DFT results

Calculations on monoclinic C₄H₁₂N₆NiS₂ in P2₁/c, monoclinic with r²SCAN+rVV10 shifted to the HSE06 gap yield a refractive index in the long-wavelength limit of 1.82, an ε∞ of 3.32, an index of refraction n for 589 nm light of 1.86, a birefringence in the long-wavelength limit of 0.162, a refractive-index anisotropy at 589 nm of 0.175 and a reciprocal dispersive power of 34.